{"formula": "SrYAgS₃", "sg": "C2/m, no. 12", "xc": "r2SCAN + SOC", "Seebeck coefficient S (undoped, DOS scattering, 600 K) [uV/K]": -695, "Seebeck coefficient S (undoped, DOS scattering, 900 K) [uV/K]": -472}
{"formula": "perovskite BaZrS3", "sg": "Pnma", "xc": "r2SCAN + SOC", "remark": "The undoped crystal's own electrons and holes change the coefficient by 10 μV/K or more up to 10¹⁸ per cm³ at 900 K, and the second set's often at heavier doping and lower temperature too. Those values hang on the gap, and on giving electrons and holes the same relaxation time. r2SCAN usually makes a gap too narrow. HSE06 gives these bands a gap of 1.75 eV", "Seebeck coefficient S (undoped, DOS scattering, 900 K) [uV/K]": -742}
{"formula": "AgInTe₂", "sg": "Pna2₁, no. 33", "xc": "HSE06 + SOC", "Seebeck coefficient S (undoped, DOS scattering, 600 K) [uV/K]": -716, "Seebeck coefficient S (undoped, DOS scattering, 900 K) [uV/K]": -476}
{"formula": "MgB7", "sg": "Imma", "xc": "r2SCAN + SOC", "Seebeck coefficient S (undoped, DOS scattering, 900 K) [uV/K]": -614}
{"formula": "WGe2", "sg": "I4/mmm", "xc": "r2SCAN + SOC", "remark": "The undoped crystal's own electrons and holes change the coefficient by 10 μV/K or more up to 10²¹ per cm³ at 300 K, up to 10²¹ at 600 K and up to 10²¹ at 900 K, and the second set's often at heavier doping and lower temperature too. Those values, of which some even have their sign reversed, hang on the overlap, and on giving electrons and holes the same relaxation time. HSE06 gives these bands no gap", "Seebeck coefficient S (undoped, DOS scattering, 300 K) [uV/K]": -15, "Seebeck coefficient S (undoped, DOS scattering, 600 K) [uV/K]": -27, "Seebeck coefficient S (undoped, DOS scattering, 900 K) [uV/K]": -37}
{"formula": "tetragonal AgInS₂", "xc": "HSE06 + SOC", "Seebeck coefficient S (undoped, DOS scattering, 900 K) [uV/K]": -825}
{"formula": "La₂Pt₂O₇", "sg": "Fd3̄m, no. 227", "xc": "r2SCAN + SOC", "remark": "The undoped crystal's own electrons and holes change the coefficient by 10 μV/K or more up to 10¹⁹ per cm³ at 900 K, and the second set's often at heavier doping and lower temperature too. Those values, of which some even have their sign reversed, hang on the gap, and on giving electrons and holes the same relaxation time. r2SCAN usually makes a gap too narrow. HSE06 gives these bands a gap of 2.43 eV; The holes are so heavy that they may hop rather than move in bands, which the calculation assumes", "Seebeck coefficient S (undoped, DOS scattering, 600 K) [uV/K]": -970, "Seebeck coefficient S (undoped, DOS scattering, 900 K) [uV/K]": -645}
{"formula": "Ge₅SeS₄", "sg": "C2/m, no. 12", "xc": "HSE06 + SOC", "Seebeck coefficient S (undoped, DOS scattering, 300 K) [uV/K]": 245, "Seebeck coefficient S (undoped, DOS scattering, 600 K) [uV/K]": 156, "Seebeck coefficient S (undoped, DOS scattering, 900 K) [uV/K]": 124}